| crystal | functional | remark | ΔE_form (ref. CH₄(g) and H₂(g)) [eV] |
|---|---|---|---|
| CH₃C(C)C(C)CH₃(ads) on Ru(101̄1) | r2SCAN+rVV10//rev-vdW-DF2 | the same calculation in rev-vdW-DF2 missed its lab check | 4.06 |
| cyclo[C(CH₂CH₃)CH₂CH₂CH₂CHCH](ads) on Mo(111) | optB88-vdW//rev-vdW-DF2 | the same calculation in rev-vdW-DF2 missed its lab check | 5.02 |